Relaxed structures from a DFT study of Ge on Ga's site next to interstitial N in GaN (P63mc)

They can include metastable forms and reference structures, such as a clean host or a free molecule. Learned potentials proposed many of the starting structures, and made any amorphous part.

A periodic cell (Ga149GeN151, charge +2, net moment 2 μB), relaxed in HSE06:
301
Lattice="15.9242 0 0 -7.9621 13.7908 0 0 0 15.534" pbc="T T T"
Ga 3.219 1.819 0.023
Ga 6.386 1.831 0
Ga 12.735 1.839 0.013
Ga 4.856 4.601 0.009
Ga 7.965 4.6 -0.001
Ga 11.08 4.607 -0.002
Ga -1.858 4.75 0.035
Ga -3.228 7.408 -0.002
Ga -0.002 7.358 0.013
Ga 3.209 7.386 0.006
Ga 6.375 7.361 0.001
Ga -4.778 10.108 -0.001
Ga 1.593 10.116 0
Ga 4.778 10.112 -0.001
Ga 7.959 10.105 0.002
Ga -6.334 12.801 0.009
Ga 6.354 12.835 0.006
Ga -3.17 12.86 0
Ga 3.182 12.869 0
Ga 0.054 1.525 0.153
Ga 1.891 4.707 0.153
N 9.559 1.838 1.947
N -1.584 4.592 1.921
N 7.969 4.598 1.949
N 11.151 4.596 1.946
N -3.183 7.352 1.946
N 9.554 7.355 1.947
N -4.775 10.106 1.949
N -1.59 10.109 1.947
N 1.595 10.111 1.95
N 4.779 10.112 1.949
N 0.004 12.869 1.95
N 3.188 12.87 1.95
N 0.01 1.786 2.032
N 3.191 1.835 1.968
N 6.376 1.837 1.952
N 12.748 1.836 1.957
N 1.643 4.614 2.032
N 4.792 4.595 1.959
N 0.006 7.348 1.957
N 3.19 7.357 1.955
N 6.372 7.355 1.952
N 7.963 10.111 1.952
N -6.361 12.859 1.959
N -3.181 12.866 1.952
N 6.37 12.865 1.955
Ga 1.632 0.887 2.644
Ga 4.795 0.908 2.596
Ga 7.968 0.915 2.589
Ga 11.142 0.914 2.589
Ga 14.31 0.894 2.634
Ga 0.018 3.667 2.576
Ga 3.232 3.659 2.644
Ga 6.387 3.672 2.598
Ga 9.554 3.673 2.59
Ga 12.731 3.669 2.599
Ga -1.589 6.446 2.599
Ga 4.786 6.437 2.597
Ga 7.964 6.436 2.59
Ga 11.143 6.438 2.587
Ga 1.604 6.467 2.634
Ga -3.182 9.196 2.59
Ga 0.002 9.2 2.589
Ga 3.189 9.2 2.594
Ga 6.371 9.193 2.591
Ga 9.555 9.192 2.59
Ga -4.765 11.939 2.598
Ga -1.586 11.948 2.589
Ga 4.773 11.945 2.594
Ga 7.965 11.943 2.597
Ga 1.594 11.951 2.589
N 4.784 0.915 4.546
N 7.965 0.917 4.539
N 11.147 0.917 4.538
N 0.003 3.676 4.529
N 6.374 3.675 4.546
N 9.555 3.675 4.538
N 12.742 3.677 4.54
N -1.591 6.433 4.54
N 4.778 6.434 4.546
N 7.962 6.435 4.54
N 11.146 6.436 4.534
N -3.183 9.194 4.538
N 0.001 9.195 4.538
N 3.186 9.194 4.543
N 6.369 9.194 4.542
N 9.555 9.194 4.54
N -4.773 11.949 4.546
N -1.59 11.95 4.539
N 1.594 11.95 4.54
N 4.778 11.95 4.543
N 7.963 11.951 4.546
N 1.605 0.911 4.575
N 14.328 0.913 4.567
N 3.198 3.67 4.575
N 1.596 6.442 4.567
Ga 0.002 1.834 5.179
Ga 3.201 1.829 5.2
Ga 6.376 1.836 5.181
Ga 9.554 1.837 5.176
Ga 12.731 1.835 5.18
Ga -1.591 4.595 5.174
Ga 1.597 4.596 5.179
Ga 4.792 4.601 5.191
Ga 7.965 4.598 5.178
Ga 11.141 4.6 5.169
Ga -3.191 7.358 5.169
Ga -0.001 7.364 5.18
Ga 3.195 7.362 5.188
Ga 6.373 7.356 5.179
Ga 9.552 7.356 5.174
Ga -4.777 10.11 5.178
Ga -1.591 10.114 5.176
Ga 1.594 10.114 5.178
Ga 4.778 10.112 5.181
Ga 7.962 10.109 5.179
Ga -6.366 12.856 5.191
Ga -3.179 12.866 5.181
Ga 0.002 12.87 5.176
Ga 3.184 12.869 5.178
Ga 6.369 12.859 5.188
N -0.001 1.838 7.137
N 3.19 1.836 7.146
N 6.37 1.838 7.133
N 9.553 1.838 7.128
N 12.733 1.835 7.128
N -1.597 4.599 7.131
N 1.592 4.597 7.137
N 4.781 4.6 7.14
N 7.959 4.598 7.129
N 11.138 4.601 7.119
N -3.193 7.36 7.119
N -0.001 7.362 7.128
N 3.188 7.358 7.137
N 6.368 7.357 7.13
N 9.55 7.357 7.125
N -4.78 10.114 7.129
N -1.593 10.114 7.128
N 1.592 10.114 7.13
N 4.776 10.114 7.133
N 7.96 10.113 7.13
N -6.371 12.866 7.14
N -3.185 12.871 7.133
N 0 12.871 7.129
N 3.184 12.87 7.13
N 6.368 12.867 7.137
Ga -0.003 3.679 7.743
Ga 12.72 3.674 7.737
Ga -1.599 6.454 7.737
Ga 1.598 0.912 7.757
Ga 4.785 0.915 7.771
Ga 7.962 0.917 7.764
Ga 11.139 0.916 7.763
Ga 14.322 0.913 7.751
Ga 3.194 3.676 7.757
Ga 6.373 3.676 7.767
Ga 9.548 3.677 7.758
Ga 1.593 6.446 7.751
Ga 4.78 6.44 7.769
Ga 7.96 6.437 7.762
Ga 11.139 6.44 7.753
Ga -3.188 9.2 7.758
Ga -0.001 9.202 7.763
Ga 3.184 9.198 7.768
Ga 6.368 9.194 7.765
Ga 9.551 9.195 7.762
Ga -4.775 11.95 7.767
Ga 4.773 11.95 7.768
Ga 7.96 11.947 7.769
Ga -1.591 11.952 7.764
Ga 1.591 11.953 7.764
N 1.594 0.919 9.72
N 4.776 0.92 9.725
N 7.96 0.919 9.718
N 11.143 0.919 9.718
N 14.322 0.918 9.714
N -0.012 3.684 9.725
N 3.186 3.676 9.72
N 6.364 3.677 9.721
N 9.543 3.677 9.712
N 12.71 3.672 9.691
N 1.589 6.444 9.714
N 4.773 6.437 9.723
N 7.956 6.438 9.716
N 11.138 6.44 9.708
N -1.603 6.463 9.691
N -3.19 9.203 9.712
N -0.002 9.197 9.718
N 3.182 9.195 9.723
N 6.366 9.195 9.719
N 9.549 9.197 9.716
N -4.78 11.956 9.721
N -1.594 11.954 9.718
N 1.591 11.953 9.718
N 4.774 11.953 9.723
N 7.958 11.954 9.723
Ga -1.646 4.627 10.229
Ga -0.005 1.818 10.278
Ga 3.19 1.836 10.35
Ga 9.548 1.839 10.348
Ga 12.727 1.837 10.339
Ga 1.608 4.611 10.278
Ga 4.782 4.602 10.35
Ga 7.955 4.601 10.346
Ga 11.123 4.605 10.334
Ga -3.204 7.371 10.334
Ga -0.005 7.366 10.339
Ga 9.545 7.36 10.346
Ga -4.785 10.117 10.346
Ga -1.596 10.118 10.348
Ga -6.372 12.864 10.35
Ga 6.371 1.838 10.353
Ga 3.187 7.361 10.351
Ga 6.368 7.359 10.352
Ga 1.59 10.118 10.352
Ga 4.776 10.114 10.352
Ga 7.958 10.113 10.352
Ga -3.184 12.87 10.353
Ga -0.001 12.872 10.351
Ga 3.18 12.87 10.352
Ga 6.365 12.866 10.351
N -1.625 4.615 12.197
N 3.18 1.841 12.314
N 6.368 1.839 12.307
N 9.554 1.841 12.304
N 12.741 1.845 12.304
N -0.007 1.903 12.292
N 1.533 4.57 12.292
N 4.756 4.598 12.307
N 7.952 4.602 12.3
N 11.134 4.607 12.291
N -0.005 7.35 12.304
N 3.169 7.339 12.312
N -3.2 7.36 12.291
N 6.361 7.356 12.307
N 9.544 7.361 12.301
N -4.787 10.119 12.3
N -1.595 10.112 12.304
N 1.59 10.111 12.306
N 4.775 10.114 12.306
N 7.956 10.12 12.307
N -6.381 12.888 12.307
N -3.187 12.872 12.307
N 0 12.871 12.305
N 3.185 12.874 12.306
N 6.375 12.892 12.312
Ge -0.075 3.72 12.608
Ga 4.788 0.913 12.946
Ga 7.963 0.917 12.94
Ga 11.137 0.916 12.941
Ga 6.369 3.676 12.936
Ga 9.537 3.678 12.932
Ga 12.689 3.672 12.92
Ga 4.777 6.438 12.946
Ga 7.955 6.439 12.939
Ga 11.129 6.446 12.935
Ga -1.613 6.481 12.92
Ga -3.194 9.208 12.932
Ga -0.002 9.204 12.941
Ga 3.182 9.197 12.937
Ga 6.367 9.195 12.942
Ga 9.548 9.198 12.939
Ga -4.777 11.953 12.936
Ga -1.59 11.952 12.94
Ga 1.591 11.953 12.941
Ga 4.773 11.953 12.937
Ga 7.96 11.951 12.946
Ga 1.615 0.915 12.952
Ga 14.31 0.922 12.952
Ga 3.2 3.66 12.952
Ga 1.579 6.452 12.952
N -0.399 3.907 14.472
N 1.645 0.851 14.9
N 4.792 0.91 14.899
N 7.971 0.912 14.892
N 11.159 0.92 14.895
N 14.348 0.919 14.907
N 3.27 3.665 14.9
N 6.397 3.667 14.888
N 9.535 3.67 14.884
N 12.667 3.678 14.874
N 1.6 6.421 14.907
N 4.78 6.435 14.901
N 7.958 6.436 14.893
N 11.136 6.442 14.89
N -1.629 6.498 14.874
N -3.188 9.213 14.884
N 0.005 9.183 14.895
N 3.185 9.199 14.89
N 6.367 9.195 14.895
N 9.552 9.197 14.893
N -4.755 11.933 14.888
N -1.582 11.947 14.892
N 1.596 11.949 14.893
N 4.773 11.949 14.89
N 7.964 11.95 14.901
N 0.459 3.412 15.241
Ga 9.556 1.834 15.53
Ga 9.541 7.363 15.531
Ga -1.588 10.114 15.53
Ga 0.006 12.868 15.532

A periodic cell (Ga149GeN151, charge +1, net moment 1 μB), relaxed in HSE06:
301
Lattice="15.9242 0 0 -7.9621 13.7908 0 0 0 15.534" pbc="T T T"
Ga 12.714 1.853 0.006
Ga -1.601 4.575 0.021
Ga 1.592 4.561 0.025
Ga 4.781 4.597 0
Ga 11.137 4.602 0.004
Ga 0.001 7.342 0.007
Ga 6.369 7.356 -0.001
Ga 1.593 10.106 0
Ga 3.182 12.868 0.001
Ga 6.377 12.861 0.006
N 0.466 1.641 1.505
N 3.317 1.844 1.93
N 6.401 1.847 1.941
N 9.516 1.851 1.943
N 12.599 1.858 1.945
N 7.953 4.609 1.95
N -3.202 7.369 1.948
N 9.544 7.368 1.95
N -4.771 10.098 1.941
N 4.774 10.114 1.947
N 7.957 10.138 1.95
N -6.321 12.825 1.929
N -3.164 12.862 1.945
N 0.004 12.868 1.949
N 1.573 4.588 1.979
N 4.772 4.604 1.952
N 11.128 4.613 1.955
N -1.633 4.65 1.968
N -0.001 7.352 1.961
N 3.185 7.355 1.951
N 6.367 7.366 1.951
N -1.588 10.105 1.95
N 1.593 10.108 1.952
N 3.174 12.87 1.954
N 6.353 12.898 1.955
N -0.466 2.098 2.332
Ga 1.833 0.835 2.571
Ga 4.857 0.907 2.591
Ga 7.959 0.915 2.59
Ga 11.059 0.915 2.598
Ga 3.192 3.674 2.598
Ga 6.369 3.683 2.585
Ga 9.538 3.686 2.588
Ga 12.708 3.693 2.604
Ga 4.78 6.442 2.59
Ga 7.956 6.445 2.588
Ga 11.132 6.449 2.59
Ga -1.621 6.483 2.601
Ga 1.602 6.452 2.6
Ga -3.184 9.196 2.589
Ga 0.003 9.193 2.593
Ga 3.184 9.193 2.589
Ga 6.371 9.203 2.587
Ga 9.549 9.204 2.584
Ga -4.739 11.915 2.585
Ga -1.578 11.94 2.587
Ga 1.587 11.942 2.591
Ga 4.759 11.938 2.592
Ga 7.966 11.98 2.589
Ga 14.062 0.876 2.679
Ga -0.046 3.898 2.769
N 1.591 0.938 4.49
N 4.781 0.92 4.541
N 7.955 0.918 4.542
N 11.123 0.922 4.55
N 3.18 3.687 4.547
N 6.367 3.68 4.537
N 9.546 3.681 4.542
N 4.776 6.442 4.542
N 7.958 6.442 4.54
N 11.14 6.446 4.543
N -3.189 9.204 4.54
N -0.001 9.196 4.544
N 3.184 9.198 4.54
N 6.368 9.202 4.539
N 9.551 9.204 4.536
N -4.778 11.959 4.535
N -1.591 11.951 4.538
N 1.589 11.951 4.542
N 4.769 11.953 4.542
N 7.956 11.969 4.537
N 14.271 0.91 4.599
N 12.731 3.687 4.556
N 1.595 6.45 4.551
N -1.605 6.456 4.554
N -0.007 3.759 4.671
Ga -0.023 1.86 5.13
Ga 3.19 1.849 5.176
Ga 6.37 1.844 5.181
Ga 9.536 1.845 5.187
Ga 12.695 1.856 5.218
Ga -1.631 4.635 5.238
Ga 1.617 4.63 5.232
Ga 4.782 4.604 5.177
Ga 7.956 4.605 5.177
Ga 11.131 4.609 5.183
Ga -3.198 7.371 5.187
Ga -0.003 7.362 5.188
Ga 3.189 7.366 5.184
Ga 6.369 7.363 5.178
Ga 9.547 7.364 5.177
Ga -4.782 10.119 5.177
Ga -1.593 10.115 5.18
Ga 1.591 10.114 5.181
Ga 4.774 10.114 5.18
Ga 7.96 10.121 5.171
Ga -6.372 12.882 5.166
Ga -3.18 12.871 5.175
Ga -0.002 12.871 5.179
Ga 3.175 12.872 5.183
Ga 6.356 12.861 5.201
N -0.004 1.841 7.105
N 3.184 1.842 7.124
N 6.37 1.843 7.13
N 9.547 1.843 7.137
N 4.78 4.602 7.129
N 7.959 4.602 7.129
N 11.137 4.604 7.135
N -3.191 7.361 7.138
N -0.002 7.356 7.14
N 3.185 7.36 7.136
N 6.368 7.36 7.13
N 9.55 7.36 7.129
N -4.78 10.116 7.127
N -1.593 10.113 7.131
N 1.592 10.113 7.133
N 4.775 10.115 7.131
N 7.96 10.117 7.123
N -6.371 12.878 7.116
N -3.183 12.871 7.124
N -0.001 12.872 7.131
N 3.181 12.873 7.134
N 6.364 12.868 7.143
N 12.723 1.849 7.157
N -1.612 4.61 7.173
N 1.603 4.609 7.167
Ga 1.587 0.926 7.75
Ga 4.78 0.918 7.755
Ga 7.958 0.919 7.768
Ga 11.133 0.918 7.776
Ga 14.328 0.924 7.755
Ga -0.003 3.68 7.756
Ga 3.194 3.682 7.77
Ga 6.37 3.682 7.766
Ga 9.547 3.682 7.77
Ga 12.721 3.687 7.788
Ga 1.594 6.449 7.783
Ga 4.778 6.44 7.769
Ga 7.959 6.44 7.766
Ga 11.14 6.442 7.771
Ga -1.598 6.451 7.785
Ga -3.187 9.199 7.768
Ga -0.001 9.196 7.77
Ga 3.184 9.196 7.771
Ga 6.368 9.197 7.765
Ga 9.552 9.197 7.763
Ga 4.77 11.95 7.771
Ga -4.776 11.954 7.752
Ga -1.591 11.951 7.764
Ga 1.589 11.951 7.768
Ga 7.962 11.951 7.757
N 1.597 0.917 9.709
N 4.786 0.915 9.706
N 7.963 0.917 9.719
N 11.141 0.916 9.726
N 14.328 0.918 9.714
N -0.001 3.677 9.717
N 3.191 3.681 9.718
N 6.37 3.679 9.719
N 9.552 3.679 9.723
N 12.732 3.68 9.735
N -1.592 6.44 9.734
N 1.593 6.439 9.732
N 4.777 6.437 9.722
N 7.961 6.437 9.719
N 11.145 6.437 9.724
N -3.183 9.192 9.72
N 0.001 9.192 9.723
N 3.185 9.192 9.724
N 6.369 9.194 9.719
N 9.554 9.194 9.716
N -4.771 11.946 9.703
N -1.589 11.948 9.715
N 1.592 11.949 9.72
N 4.773 11.949 9.722
N 7.961 11.947 9.708
Ga 0 1.836 10.325
Ga 3.201 1.841 10.324
Ga 6.374 1.839 10.348
Ga 12.731 1.839 10.344
Ga -1.596 4.599 10.348
Ga 1.596 4.597 10.343
Ga -4.776 10.109 10.347
Ga 7.962 10.109 10.35
Ga -6.365 12.856 10.321
Ga -3.18 12.867 10.341
Ga 6.369 12.864 10.336
Ga 9.551 1.84 10.355
Ga 4.782 4.6 10.356
Ga 7.961 4.599 10.355
Ga 11.139 4.601 10.362
Ga -3.188 7.356 10.36
Ga 0.001 7.357 10.365
Ga 3.187 7.355 10.362
Ga 6.37 7.356 10.354
Ga 9.552 7.356 10.354
Ga -1.591 10.111 10.354
Ga 1.592 10.111 10.357
Ga 4.777 10.11 10.357
Ga 0.001 12.869 10.352
Ga 3.181 12.867 10.356
N 0.009 1.823 12.294
N 3.213 1.842 12.275
N 6.379 1.838 12.301
N 9.556 1.839 12.308
N 12.735 1.838 12.304
N -1.592 4.59 12.308
N 1.595 4.589 12.305
N 4.779 4.596 12.31
N 7.962 4.597 12.309
N 11.147 4.596 12.315
N -3.182 7.347 12.314
N 0.003 7.347 12.318
N 3.183 7.348 12.317
N 6.369 7.354 12.308
N 9.554 7.354 12.308
N -4.772 10.102 12.301
N -1.588 10.106 12.307
N 1.593 10.108 12.311
N 4.777 10.109 12.312
N 7.963 10.11 12.305
N -6.36 12.842 12.272
N -3.177 12.864 12.295
N 0.004 12.867 12.305
N 3.186 12.867 12.309
N 6.37 12.861 12.297
Ga 1.639 0.891 12.822
Ga 4.796 0.911 12.924
Ga 7.966 0.914 12.936
Ga 11.141 0.913 12.937
Ga 14.318 0.907 12.875
Ga 0.002 3.675 12.889
Ga 3.191 3.674 12.934
Ga 6.373 3.676 12.941
Ga 9.552 3.677 12.944
Ga 12.736 3.677 12.942
Ga -1.59 6.43 12.946
Ga 1.593 6.427 12.95
Ga 4.78 6.434 12.945
Ga 7.962 6.436 12.943
Ga 11.145 6.435 12.946
Ga -3.179 9.187 12.94
Ga 0.003 9.188 12.946
Ga 3.184 9.189 12.945
Ga 6.371 9.191 12.942
Ga 9.556 9.191 12.939
Ga -4.762 11.937 12.924
Ga -1.585 11.944 12.937
Ga 1.593 11.946 12.943
Ga 4.775 11.946 12.94
Ga 7.966 11.946 12.928
N 1.638 0.891 14.769
N 4.793 0.906 14.877
N 7.969 0.911 14.888
N 11.155 0.914 14.889
N 14.367 0.937 14.868
N -0.001 3.578 14.879
N 3.181 3.668 14.895
N 6.369 3.674 14.895
N 9.554 3.676 14.898
N 12.74 3.675 14.902
N -1.581 6.403 14.903
N 1.583 6.395 14.91
N 4.777 6.432 14.898
N 7.961 6.437 14.896
N 11.146 6.435 14.898
N -3.175 9.181 14.892
N 0.005 9.178 14.9
N 3.184 9.184 14.899
N 6.371 9.197 14.896
N 9.555 9.197 14.893
N -4.76 11.942 14.879
N -1.582 11.941 14.891
N 1.598 11.944 14.896
N 4.786 11.962 14.898
N 7.966 11.96 14.89
Ge 0.072 1.742 15.281
Ga 3.229 1.84 15.516
Ga 6.384 1.835 15.524
Ga 9.551 1.838 15.528
Ga 7.96 4.599 15.532
Ga -3.181 7.344 15.531
Ga 3.181 7.342 15.532
Ga 9.552 7.357 15.532
Ga -4.767 10.1 15.524
Ga -1.586 10.103 15.531
Ga 4.777 10.11 15.529
Ga 7.963 10.111 15.531
Ga -6.348 12.837 15.512
Ga -3.168 12.861 15.525
Ga 0.006 12.865 15.53

A periodic cell (Ga149GeN151), relaxed in HSE06:
301
Lattice="15.9242 0 0 -7.9621 13.7908 0 0 0 15.534" pbc="T T T"
Ga 12.735 1.854 0.013
Ga -1.608 4.593 0.013
Ga 1.587 4.567 0.022
Ga 4.774 4.593 0.001
Ga 7.958 4.598 0.001
Ga 11.14 4.601 0.006
Ga 0.001 7.347 0.005
Ga 3.181 7.347 0
Ga 6.367 7.357 0.001
Ga 9.551 7.358 0.001
Ga -1.585 10.107 -0.001
Ga 1.597 10.11 0.002
Ga 4.783 10.12 0
Ga 7.963 10.118 0.001
Ga 0.009 12.868 -0.001
Ga 3.192 12.874 0.005
Ga 6.393 12.891 0.022
N 0.483 1.56 1.512
N 3.317 1.83 1.933
N 6.405 1.842 1.943
N 9.526 1.848 1.946
N 12.629 1.851 1.948
N -1.658 4.687 1.948
N -3.207 7.375 1.946
N -4.763 10.08 1.943
N -6.296 12.761 1.933
N -3.156 12.855 1.948
N 1.565 4.592 1.969
N 4.763 4.597 1.953
N 7.95 4.604 1.952
N 11.127 4.608 1.957
N -0.001 7.359 1.958
N 3.182 7.355 1.951
N 6.362 7.359 1.953
N 9.542 7.361 1.952
N -1.584 10.105 1.952
N 1.596 10.111 1.954
N 4.776 10.115 1.951
N 7.955 10.125 1.953
N 0.011 12.868 1.952
N 3.18 12.87 1.958
N 6.361 12.897 1.969
Ga 1.806 0.796 2.546
N -0.384 2.061 2.512
Ga 4.852 0.903 2.592
Ga 7.966 0.915 2.591
Ga 11.085 0.919 2.599
Ga 3.171 3.657 2.59
Ga 6.362 3.678 2.584
Ga 9.541 3.683 2.589
Ga 12.724 3.686 2.597
Ga 1.595 6.442 2.596
Ga 4.773 6.434 2.589
Ga 7.954 6.44 2.588
Ga 11.135 6.445 2.589
Ga -1.623 6.489 2.599
Ga -3.18 9.192 2.591
Ga 0.007 9.194 2.593
Ga 3.187 9.192 2.589
Ga 6.369 9.198 2.589
Ga 9.55 9.2 2.584
Ga -4.726 11.895 2.592
Ga -1.572 11.94 2.588
Ga 1.596 11.945 2.593
Ga 4.772 11.946 2.596
Ga 7.972 11.974 2.59
Ga 14.131 0.897 2.712
Ga -0.081 3.863 2.712
N 1.621 0.903 4.484
N 4.789 0.914 4.543
N 7.954 0.917 4.544
N 3.174 3.68 4.542
N 6.364 3.678 4.538
N 9.543 3.68 4.543
N 4.774 6.437 4.542
N 7.956 6.439 4.542
N 11.139 6.444 4.543
N 1.596 6.453 4.548
N -3.187 9.202 4.544
N 0.001 9.197 4.545
N 3.183 9.195 4.542
N 6.366 9.195 4.542
N 9.551 9.198 4.538
N -4.767 11.944 4.543
N -1.587 11.948 4.541
N 1.59 11.95 4.545
N 4.764 11.94 4.548
N 7.954 11.96 4.542
N 11.113 0.92 4.552
N 12.728 3.684 4.554
N -1.61 6.464 4.552
N 14.225 0.879 4.651
N -0.019 3.789 4.651
Ga -0.029 1.855 4.983
Ga 3.185 1.836 5.165
Ga 6.369 1.841 5.181
Ga 9.535 1.843 5.187
Ga 12.686 1.852 5.228
Ga -1.63 4.636 5.228
Ga 1.602 4.625 5.214
Ga 4.772 4.596 5.172
Ga 7.953 4.601 5.177
Ga 11.133 4.605 5.179
Ga -3.199 7.37 5.187
Ga -0.004 7.359 5.184
Ga 3.186 7.362 5.182
Ga 6.365 7.357 5.178
Ga 9.546 7.36 5.177
Ga -4.78 10.112 5.181
Ga -1.592 10.113 5.18
Ga 1.592 10.113 5.181
Ga 4.772 10.109 5.182
Ga 7.96 10.118 5.172
Ga 6.351 12.848 5.215
Ga -6.368 12.872 5.165
Ga -3.179 12.868 5.176
Ga 0 12.871 5.18
Ga 3.179 12.872 5.184
N -0.003 1.84 7.053
N 3.186 1.84 7.118
N 6.369 1.842 7.132
N 9.545 1.842 7.139
N 4.778 4.6 7.127
N 7.956 4.6 7.131
N 11.133 4.604 7.134
N -3.193 7.361 7.139
N -0.003 7.357 7.138
N 3.184 7.359 7.136
N 6.366 7.357 7.132
N 9.548 7.358 7.131
N -4.78 10.112 7.132
N -1.593 10.113 7.133
N 1.592 10.113 7.135
N 4.774 10.112 7.136
N 7.96 10.111 7.127
N -6.37 12.87 7.118
N -3.181 12.869 7.126
N 0 12.872 7.133
N 3.182 12.872 7.138
N 12.714 1.853 7.169
N -1.617 4.612 7.169
N 1.603 4.609 7.157
N 6.364 12.856 7.157
Ga 1.572 0.931 7.723
Ga 14.34 0.93 7.724
Ga -0.006 3.664 7.724
Ga 4.776 0.918 7.753
Ga 7.957 0.919 7.77
Ga 11.133 0.918 7.781
Ga 3.189 3.678 7.761
Ga 6.367 3.68 7.765
Ga 9.546 3.681 7.77
Ga 12.72 3.688 7.787
Ga -1.598 6.448 7.781
Ga 1.592 6.443 7.777
Ga 4.775 6.436 7.767
Ga 7.957 6.438 7.766
Ga 11.139 6.441 7.77
Ga -3.187 9.198 7.77
Ga 0 9.195 7.77
Ga 3.184 9.194 7.773
Ga 6.368 9.195 7.767
Ga 9.551 9.195 7.765
Ga 4.77 11.949 7.777
Ga 7.964 11.948 7.761
Ga -4.777 11.954 7.753
Ga -1.591 11.951 7.765
Ga 1.591 11.951 7.77
N 1.595 0.918 9.693
N 4.785 0.915 9.705
N 7.963 0.918 9.722
N 11.14 0.916 9.731
N 14.33 0.921 9.698
N -0.002 3.678 9.698
N 3.19 3.68 9.712
N 6.369 3.679 9.719
N 9.551 3.679 9.724
N 12.73 3.683 9.734
N -1.593 6.443 9.731
N 1.592 6.44 9.728
N 4.776 6.436 9.722
N 7.96 6.437 9.721
N 11.143 6.438 9.724
N -3.183 9.194 9.722
N 0.002 9.194 9.723
N 3.186 9.193 9.727
N 6.369 9.194 9.722
N 9.553 9.194 9.719
N -4.77 11.947 9.705
N -1.588 11.949 9.717
N 1.593 11.95 9.723
N 4.773 11.949 9.728
N 7.962 11.946 9.712
Ga 0 1.839 10.314
Ga 3.194 1.839 10.319
Ga 6.371 1.839 10.349
Ga 12.738 1.838 10.339
Ga -1.593 4.598 10.339
Ga 1.592 4.595 10.334
Ga -4.777 10.112 10.349
Ga -6.366 12.863 10.319
Ga -3.181 12.869 10.342
Ga 6.371 12.873 10.334
Ga 9.552 1.841 10.359
Ga 4.778 4.598 10.354
Ga 7.959 4.599 10.356
Ga 11.14 4.601 10.363
Ga -3.188 7.356 10.359
Ga 0.001 7.358 10.361
Ga 3.185 7.355 10.361
Ga 6.368 7.356 10.356
Ga 9.551 7.356 10.356
Ga -1.59 10.112 10.355
Ga 1.593 10.112 10.359
Ga 4.777 10.113 10.361
Ga 7.962 10.112 10.354
Ga 0.002 12.87 10.355
Ga 3.183 12.869 10.361
N 0.011 1.832 12.278
N 3.211 1.843 12.269
N 6.378 1.839 12.302
N 9.558 1.84 12.311
N 12.74 1.84 12.299
N -1.594 4.596 12.299
N 1.594 4.593 12.296
N 4.777 4.596 12.309
N 7.961 4.598 12.31
N 11.144 4.598 12.315
N -3.185 7.351 12.311
N 0.003 7.352 12.314
N 3.184 7.352 12.316
N 6.368 7.356 12.31
N 9.553 7.355 12.31
N -4.773 10.105 12.302
N -1.587 10.109 12.307
N 1.595 10.111 12.312
N 4.779 10.115 12.316
N 7.962 10.113 12.309
N -6.36 12.847 12.269
N -3.177 12.866 12.295
N 0.006 12.868 12.307
N 3.189 12.87 12.314
N 6.374 12.871 12.296
Ga 1.63 0.898 12.832
Ga 4.79 0.913 12.928
Ga 7.967 0.916 12.94
Ga 11.149 0.918 12.94
Ga 14.33 0.919 12.89
Ga -0.001 3.678 12.89
Ga 3.186 3.673 12.932
Ga 6.37 3.676 12.943
Ga 9.552 3.679 12.947
Ga 12.737 3.679 12.939
Ga -1.591 6.434 12.94
Ga 1.593 6.428 12.947
Ga 4.778 6.434 12.946
Ga 7.961 6.436 12.946
Ga 11.145 6.437 12.947
Ga -3.18 9.19 12.94
Ga 0.004 9.191 12.947
Ga 3.187 9.192 12.948
Ga 6.371 9.194 12.946
Ga 9.556 9.194 12.943
Ga -4.766 11.943 12.928
Ga -1.585 11.948 12.94
Ga 1.597 11.95 12.947
Ga 4.784 11.955 12.947
Ga 7.967 11.953 12.932
N 1.636 0.894 14.766
N 4.792 0.908 14.879
N 7.972 0.914 14.891
N 11.163 0.92 14.892
N 14.384 0.96 14.868
N -0.01 3.612 14.868
N 3.177 3.668 14.891
N 6.366 3.675 14.896
N 9.552 3.678 14.899
N 12.736 3.679 14.895
N -1.585 6.421 14.892
N 1.585 6.406 14.904
N 4.775 6.432 14.899
N 7.959 6.437 14.898
N 11.145 6.437 14.899
N -3.175 9.187 14.891
N 0.008 9.185 14.899
N 3.19 9.191 14.901
N 6.372 9.197 14.899
N 9.555 9.198 14.896
N -4.761 11.944 14.879
N -1.579 11.944 14.892
N 1.604 11.949 14.899
N 4.799 11.973 14.904
N 7.966 11.963 14.891
Ge 0.093 1.785 15.351
Ga 3.214 1.835 15.525
Ga 6.381 1.834 15.527
Ga 9.559 1.839 15.531
Ga -3.183 7.351 15.531
Ga -4.768 10.105 15.527
Ga -6.352 12.847 15.525
Ga -3.17 12.863 15.528
